DFT results

formula  system  method  remark  result
adsorbate-free Ge(001)-(2×1)  reaction Ge2H6(g) → Ge2H5* + H* (dissociative adsorption) at neighbouring atoms of two dimers in one row (bare Ge and bare Ge), surface supercell of 2.56 nm²  RPBE//r²SCAN+rVV10  r2SCAN+rVV10 missed its lab check on barriers  activation energy from the adsorbed state 0.47 eV; ETS − E(separated reactants) 0.67 eV; energy barrier of the reverse step 1.38 eV; overall energy barrier (largest rise from any state to a later one) 0.67 eV
α-cristobalite SiO2(101) with 4.9 Si-H per nm²  etch step (*O)3SiH + HF(g) → (*O)3SiF + H2(g) (HF replacing H), in-plane cell area of 1.63 nm²  r²SCAN+rVV10  this method missed its lab check on barriers  activation energy from the adsorbed state 1.48 eV; energy of the transition state with respect to the infinitely separated reactants 1.13 eV; activation energy of the reverse reaction starting from the adsorbed products 2.70 eV
Si(110):Cl  reaction H2(g) + Cl* → H* + HCl(g) (exchange with a surface group; the two bonds swap partners) at a surface Si atom, surface supercell of 1.25 nm²  HSE06-D3(BJ)//r²SCAN+rVV10  not checked against measurements; a higher saddle may lie on the way; includes the strain of a crowded layer  activation energy from the adsorbed state 1.96 eV; ETS − E(separated reactants) 1.91 eV; reverse reaction barrier relative to the adsorbed product state 1.83 eV
bare (001) face of TiSi2 in the C54 structure (Strukturbericht notation)  reaction Mo(cht)(CO)3 → Mo(cht)(CO)2* + CO* (Mo(cht)(CO)3 = tricarbonyl(cycloheptatriene)molybdenum), supercell area of 1.57 nm²  RPBE//r²SCAN+rVV10  r2SCAN+rVV10 missed its lab check on barriers; a lower, reacted state exists; a structure isn't fully relaxed; includes a rearrangement of the surface; its electronic state is in doubt; other bonds change too; the adsorbed molecule has a nearly broken bond; the slab has a lower form  activation barrier from the adsorbed state 0.18 eV
Mo(110) + 0.9 Cl nm⁻² (terrace)  etch step *MoO2 + *Cl → MoO2Cl(g) (the Mo is an adatom, and takes Cl from the terrace), cell area 1.12 nm²  r²SCAN+rVV10  not checked against measurements; no saddle was found; the open-shell product is less sure  activation energy 6.48 eV
Si0.5Ge0.5(100)-(2×1), with one Cl on each dimer atom  etch step (*Si)SiCl3 + H(g) → *Si• + SiHCl3(g) (H• breaking the last Si-Si back bond; once the site has reacted with 2 Cl2), 1.22 nm² cell  r²SCAN+rVV10  this method missed its lab check on barriers; includes the strain of a crowded layer; one random arrangement of the alloy; semilocal DFT tends to lower or remove radicals' barriers; the saddle covers only part of the step  activation energy from the adsorbed state 0.33 eV; ETS − E_separated reactants 0.26 eV; overall activation energy with desorption included, taken as the largest climb from any state to a later one 0.33 eV
monoclinic HfO2(-111) hydroxylated with 2.3 terminal OH, 2.3 bridging OH and 2.3 H2O per nm²  etch step *Hf + *OH + HF(g) → *Hf-F + H2O(g) (HF turning OH into H2O), cell area 1.31 nm²  HSE06-D3(BJ)//r²SCAN+rVV10  not checked against measurements  activation energy from the adsorbed state 0.16 eV; ETS − E_separated reactants -0.62 eV; activation energy of the reverse reaction, measured from the adsorbed products 0.75 eV
GaN (0001) growth surface, 2×2, with N adatoms and H surface coverage  reaction Mg(C5H5)2(g) + H* → MgC5H5* + C5H6(g) (exchange with a surface group; the molecule's C atom bonds to the surface group's H atom, and the rest of the molecule stays on the surface) at a surface N adatom, surface supercell of 1.05 nm²  HSE06-D3(BJ)//r²SCAN+rVV10  not checked against measurements; the saddle covers only part of the step  activation energy from the adsorbed state 1.72 eV; ETS − E(separated reactants) 0.46 eV; reverse barrier (from the adsorbed state) 0.73 eV; overall reaction barrier, maximum energy rise from any state to a subsequent state, including product desorption 1.81 eV
β-Si3N4(0001) functionalized with 6.0 NH2 and 6.0 NH per square nanometer  reaction N-SiH2I* + N → N-SiHI* + NH (hydrogen abstraction by a radical; following N-H* + SiH2I2 → N-SiH2I* + HI; the grafted Si is bonded to one NH of the surface), simulation cell of area 1.50 nm²  RPBE//r²SCAN+rVV10  not checked against measurements  activation energy from the adsorbed state 0.22 eV; barrier height measured from the separated reactants 0.26 eV; reverse barrier height measured from the adsorbed product state 0.33 eV; effective barrier with desorption included (largest climb from any state to a later one along the reaction path) 0.26 eV
clean ruthenium (0001) surface  reaction IMe → C5H7N2* + H* (by C-H scission; IMe = 1,3-dimethylimidazol-2-ylidene), supercell area of 1.01 nm²  r²SCAN+rVV10  this method missed its lab check on barriers  activation barrier from the adsorbed state 0.74 eV; energy of the transition state with respect to the separated reactants -2.39 eV
bare W(110)  reaction CH3SO3* → CH3* + SO2* + O* at a full inhibitor layer of methanesulfonic acid (bound by MeSO3H → CH3SO3* + ½ H2; 6.1 per nm²), 1.48 nm² cell  rev-vdW-DF2//r²SCAN+rVV10  r2SCAN+rVV10 missed its lab check on layers' densities and losses; other bonds change too  activation barrier 1.30 eV; highest barrier measured from an on-path minimum 2.67 eV
amorphous Y2Si2O7  reaction Si-O + H2O → Si-OH + H-O of one molecule with one Si-O bond, at one 1.66 Å bond picked as typical, with the attacked Si bonded to 4 O, and the leaving O to 1 Si and 2 Y at angles of 99° and 126° to the bond  r²SCAN on r²SCAN+rVV10 geometries  barely checked against measurements; a learned potential made the glass; other bonds change too; probably about 0.2 eV too low, to judge by coupled cluster on molecules; the search is unsure in glasses with a metal; includes the molecule's move from another atom, where it may react more easily; a higher saddle may lie on the way  reaction barrier measured from the molecule's most stable state beside the bond 0.65 eV
adsorbate-free Ir(111)  reaction BH3 → BH2* + H* (dissociative adsorption), surface supercell of 1.02 nm²  r²SCAN+rVV10  this method missed its lab check on barriers; no saddle was found; the barrier from the intact adsorbed state is unknown  activation barrier relative to the start of the reaction pathway 0.00 eV